Calculated properties

DFT-r2SCAN gives Mo₂CuAl₅ (001) (P4/mmm) a surface energy σ of 2.11 J/m^2. r2SCAN+rVV10 predicts that NiRhAs₆ (10-1) (C2/m) (no spin) has a surface energy σ of 0.99 J/m^2.